Q: What does PET-OMat-S (machine-learned potential) give for an isolated sheet of B4C2TeSe (remark: doubtful: the cell and its end members may not have kept one structure)?
A: The ΔE_mix vs. isostructural 2D B2CTe and 2D B2CSe is -8.657 meV per atom.